Simulation summary

crystal & space group & theory & result \\
\hline
PbSbNO$_{2}$ & #123 & CHGNet 0.3.0 (machine-learned potential) & G$_{VRH}$ 59.89 GPa; polycrystalline Young's modulus (Hill) 160.1 GPa; elastic constant C$_{11}$ 259.3 GPa; elastic constant C$_{12}$ 103.2 GPa; elastic constant C$_{13}$ 115.1 GPa; elastic constant C$_{33}$ 282.7 GPa \\
MoVF$_{6}$ & #148 & r²SCAN & volume per atom 13.2 Å³/atom \\
AlTi$_{4}$ & #139 & PBEsol+DMFT & maximum dynamically screened moment of a d shell in the paramagnetic state 0.212 Bohr magnetons; max. instantaneous d moment 1.681 Bohr magnetons; mass enhancement factor 1.221 \\
KU2S6 & Immm & HISS & maximum site-projected spin moment 1.851 Bohr magnetons \\